Computed values

4H-SiC, substitutional chlorine impurity at the carbon site adjacent to a substitutional vanadium impurity at the silicon site, 4H polytype, charge 0, spin 1, on the quasi-cubic site of C and the quasi-cubic site of Si, about Cs symmetry, nucleus: V with 4 C at 1.98 to 2.46 Å and 1 Cl at 2.35 Å, part of the defect and with the most spin; r²SCAN on HSE06 geometries (remark: not checked against measurements); quadrupole coupling eQVzz/h of ⁵¹V -4.73 MHz